Calculated properties

* CaLa14Sc (space group P4/mmm, no. 123): DFT-r2SCAN quadrupole coupling size (Sc) 3.62 MHz, highest NQR line (Sc) 0.776 MHz
* C8H4IMnO3 (space group P212121, no. 19): r²SCAN+rVV10 quadrupole coupling size (I) 2003 MHz, highest NQR line (I) 601 MHz
* Ta2Pt9Al (space group P4/mmm, no. 123): DFT-r2SCAN quadrupole coupling size (Al) 1.11 MHz, highest NQR line (Al) 0.332 MHz
* LaMg4Ag2 (space group P42/mnm, no. 136): DFT-r2SCAN quadrupole coupling size (Mg) 3.79 MHz, highest NQR line (Mg) 1.14 MHz, field gradient Vzz (Ag) 5.74 ×10²¹ V/m², field gradient's asymmetry (Ag) 0.63
* HfCo12B6 (space group R-3m, no. 166): DFT-r2SCAN quadrupole coupling size (B) 0.821 MHz, highest NQR line (B) 0.443 MHz
* NiAs-type MoN: DFT-r2SCAN quadrupole coupling size (N) 0.598 MHz, highest NQR line (N) 0.449 MHz
* CeScGe (space group I4/mmm, no. 139): DFT-r2SCAN quadrupole coupling size (Ge) 4.41 MHz, highest NQR line (Ge) 0.735 MHz
* Nb3Pt2N (space group P4132, no. 213): DFT-r2SCAN quadrupole coupling size (N) 0.163 MHz, highest NQR line (N) 0.123 MHz
* Rb2Cu3ZnF12 (space group R-3m, no. 166): DFT-r2SCAN quadrupole coupling size (Cu) 48.3 MHz, highest NQR line (Cu) 24.2 MHz, field gradient Vzz (Zn) 1.28 ×10²¹ V/m², field gradient's asymmetry (Zn) 0.26, quadrupole coupling size (Zn) 3.77 MHz, highest NQR line (Zn) 1.12 MHz
* Sr2RuSbO6 (space group P21/c, no. 14): DFT-r2SCAN quadrupole coupling size (Ru) 188 MHz, highest NQR line (Ru) 54.9 MHz, field gradient Vzz (Sb) -4.20 ×10²¹ V/m², field gradient's asymmetry (Sb) 0.25, quadrupole coupling size (Sb) 55.1 MHz, highest NQR line (Sb) 16.3 MHz
* SrCuNpS3 (space group Cmcm, no. 63): DFT-r2SCAN quadrupole coupling size (Cu) 6.90 MHz, highest NQR line (Cu) 3.87 MHz
* MnAsO4 (space group Pnma): r²SCAN+U quadrupole coupling size (As) 14.8 MHz, highest NQR line (As) 7.56 MHz